Simulation summary

DFT-r2SCAN run on SrLa2Zn6 (P6/mmm) finished: Im ε_inter at ħω = 3 eV = 6.0, Im ε_inter at ħω = 5 eV = 7.5
DFT-r2SCAN run on ScPt2 (Pnma) finished: Im ε_inter at ħω = 0.5 eV = 49, Im ε_inter at ħω = 0.75 eV = 46, Im ε_inter at ħω = 1 eV = 30, Im ε_inter at ħω = 1.25 eV = 29, Im ε_inter at ħω = 1.5 eV = 31, Im ε_inter at ħω = 2 eV = 21
DFT-r2SCAN run on GdCo2B2C (I4/mmm, No. 139) finished: Im ε_inter at ħω = 3 eV = 9.5, Im ε_inter at ħω = 5 eV = 6.6
DFT-r2SCAN run on orthorhombic Cu2GeSe3 finished: Im ε_inter at ħω = 3 eV = 6.3, Im ε_inter at ħω = 5 eV = 8.3
DFT-r2SCAN run on Y6In2BO (Fm-3m, No. 225) finished: Im ε_inter at ħω = 3 eV = 12, Im ε_inter at ħω = 5 eV = 5.2
DFT-r2SCAN run on Ti5BSb3 (P63/mcm) finished: Im ε_inter at ħω = 3 eV = 15, Im ε_inter at ħω = 5 eV = 11
DFT-r2SCAN run on SrAg6Al6 (Immm) finished: Im ε_inter at ħω = 3 eV = 11, Im ε_inter at ħω = 5 eV = 4.1
DFT-r2SCAN run on Al4Si (I4/m, No. 87) finished: Im ε_inter at ħω = 3 eV = 9.2, Im ε_inter at ħω = 5 eV = 1.8
DFT-r2SCAN run on Hf4C2TeS (P-6m2, No. 187) finished: Im ε_inter at ħω = 0.5 eV = 43, Im ε_inter at ħω = 0.75 eV = 35, Im ε_inter at ħω = 1 eV = 31, Im ε_inter at ħω = 1.25 eV = 29, Im ε_inter at ħω = 1.5 eV = 25, Im ε_inter at ħω = 2 eV = 13
DFT-r2SCAN run on KRhHfS3 (P21/m) finished: Im ε_inter at ħω = 3 eV = 7.0, Im ε_inter at ħω = 5 eV = 3.9
DFT-r2SCAN run on BaRhPF (P4/nmm, No. 129) finished: Im ε_inter at ħω = 0.5 eV = 6.3, Im ε_inter at ħω = 0.75 eV = 8.0, Im ε_inter at ħω = 1 eV = 4.8, Im ε_inter at ħω = 1.25 eV = 2.3, Im ε_inter at ħω = 1.5 eV = 2.0, Im ε_inter at ħω = 2 eV = 4.9
DFT-r2SCAN run on Zr2SnP (R3m, No. 160) finished: Im ε_inter at ħω = 3 eV = 14, Im ε_inter at ħω = 5 eV = 9.9